First-principles data

Within HISS, an H atom in an interstitial position near the boundary between orthorhombic HfO2(100) and amorphous SiO2 (site 6.1 Å deep in the orthorhombic HfO2 from interface 2, bound to 1 O (charge +1) or to 2 Hf (charge -1)) (remark: one site in one model; shallow levels aren't counted; its depth differs with its charge) is found to have a most stable charge state for EF at the valence band maximum of orthorhombic HfO2 of 1 e and an equilibrium defect charge state for EF at the orthorhombic HfO2 CBM of -1 e.